Computed values

At the dielectric-dependent r2SCAN hybrid on r2SCAN geometries level, Ni substituting for Ga at the As core of the Lomer edge dislocation in GaAs (gallium arsenide) in F4̄3m, no. 216 (Burgers vector 1/2⟨110⟩, line along ⟨110⟩, glide plane (001), core structure: 5/7 ring, one defect per 16.0 Å of line) (remark: the same calculation in r2SCAN missed its lab check in Si; may be much too strong, as the cell's other dislocations add to the shear; includes the potential of a charged line, which depends on the cell; the crystal between the cell's cores is strongly sheared) shows a binding energy to the dislocation in charge state -1 (positive = attractive) of 0.79 eV.
At the dielectric-dependent r2SCAN hybrid on r2SCAN geometries level, Li interstitial at the perfect screw (0°) dislocation in SiC (silicon carbide) in F4̄3m, no. 216 (Burgers vector 1/2⟨110⟩, line along ⟨110⟩, core structure: glide set, reconstructed with a double period, one defect per 12.3 Å of line) (remark: the same calculation in r2SCAN missed its lab check in Si) shows a binding energy to the dislocation in charge state +1 (positive = attractive) of 0.73 eV.